crystal, system, theory, remark, desorption energy (E_des) of the etch product [eV]
"F-covered monoclinic ZrO₂(1̄11), 18.0 F atoms/nm²", "reaction Zr(Me2amd)3* + F* → Zr vacancy + ZrF(Me2amd)3(g) (Me2amd = N,N'-dimethylacetamidinate) at a top Zr atom (originally bonded to 6 F; already out on the surface, 6.4 Å from its lattice site), restructured surface, 1.33 nm² supercell", RPBE//r2SCAN+rVV10, "not checked against measurements; the surface has many rebuilt forms, and lower ones may exist; the surface is metastable, as it has a lower form", -0.13
six-coordinate site of α-AlF₃(011̄2), "reaction Al(Me2amd)* + 2 F* → Al vacancy + AlF2(Me2amd)(g) (Me2amd = N,N'-dimethylacetamidinate) at a top Al atom (originally bonded to 6 F), A = 1.92 nm² per surface cell", rev-vdW-DF2//r2SCAN+rVV10, not checked against measurements, 5.27
HfF₄ (1̄11), "reaction Hf* + 4 F* → Hf vacancy + HfF4(g) at a top Hf atom (originally bonded to 6 F), A = 1.78 nm² per surface cell", rev-vdW-DF2//r2SCAN+rVV10, not checked against measurements, 2.35